First-principles data

* La3AsS3 (R3c): a search for surface states (r2SCAN+rVV10) calculated portion of the bandgap spanned by surface states 0.00 eV, calculated extent of occupied surface states into the band gap 0.00 eV, calculated extension of empty surface states into the gap from the conduction band edge 0.00 eV